Formula & System & Method & Remark & ΔE$_{B}$(In 1s, initial state) with respect to the pristine-film In average [eV] & In 1s BE shift (initial state only, same atom, defective minus pristine) [eV] \\
\hline
In-Ga-O in the amorphous phase (In:Ga at. ratio 3:1) & In atom (bonded to 5 O; 3.47 Å from the defect) at an O vacancy (charge 0; the missing O was bonded to 4 In; nearest metals In at 1.7 Å, In at 2.3 Å, In at 2.6 Å, In at 2.7 Å and Ga at 2.9 Å) & r2SCAN & not checked against measurements; a learned potential made the glass; it may ionize in a larger cell; with the core hole its sign may differ & -0.43 & -0.06 \\